DFT results

Y6N5F (C2/m); r²SCAN; phonon-limited resistivity at 300 K along the best direction in r2SCAN, with any correction for spin-orbit coupling: 17.64 μΩ cm
Ti2Ni2In (P42/mnm); r²SCAN; phonon-limited resistivity at 300 K along the best direction in r2SCAN, with any correction for spin-orbit coupling: 34.09 μΩ cm; product of density and phonon-limited resistivity at 300 K: 450.3 μΩ cm g/cm³
Ti2NbC (C2/m, No. 12); r²SCAN; phonon-limited resistivity at 300 K along the best direction in r2SCAN, with any correction for spin-orbit coupling: 25.91 μΩ cm
TiNb3Al2C2 (P3m1, No. 156); r²SCAN; phonon-limited resistivity at 300 K along the best direction in r2SCAN, with any correction for spin-orbit coupling: 18.39 μΩ cm
Heusler SmCu2In; r²SCAN; phonon-limited resistivity at 300 K along the best direction in r2SCAN, with any correction for spin-orbit coupling: 20.53 μΩ cm
Mo2Si (I4/mcm, No. 140); r²SCAN; phonon-limited resistivity at 300 K along the best direction in r2SCAN, with any correction for spin-orbit coupling: 21.25 μΩ cm
MoPd3 (R-3m); r²SCAN; phonon-limited resistivity at 300 K along the best direction in r2SCAN, with any correction for spin-orbit coupling: 12.63 μΩ cm
CuIn2Se4 (I-4); r²SCAN; phonon-limited resistivity at 300 K along the best direction in r2SCAN, with any correction for spin-orbit coupling: 65.91 μΩ cm
Zr3Ga3C (Fd-3m); r²SCAN; phonon-limited resistivity at 300 K along the best direction in r2SCAN, with any correction for spin-orbit coupling: 127.78 μΩ cm
Ti4C3N (R-3m, No. 166); r²SCAN; phonon-limited resistivity at 300 K along the best direction in r2SCAN, with any correction for spin-orbit coupling: 11.97 μΩ cm
Nb3C2 (R-3m, No. 166), spin-orbit: if heavy; r²SCAN; phonon-limited resistivity at 300 K along the best direction in r2SCAN, with any correction for spin-orbit coupling: 13.93 μΩ cm; ratio of the highest to the lowest resistivity by direction in r2SCAN, with any correction for spin-orbit coupling: 1.38; phonon-limited resistivity at 77 K by Ziman's formula in r2SCAN, with any correction for spin-orbit coupling: 1.47 μΩ cm; rise of the phonon-limited resistivity with temperature at 300 K in r2SCAN, with any correction for spin-orbit coupling: 0.451 % per K; Drude lifetime of the electrons at 300 K in r2SCAN, with any correction for spin-orbit coupling: 10.8 fs; plasma energy in r2SCAN, with any correction for spin-orbit coupling: 5.14 eV
Pd2B (Pnnm, No. 58); r²SCAN; phonon-limited resistivity at 300 K along the best direction in r2SCAN, with any correction for spin-orbit coupling: 7.78 μΩ cm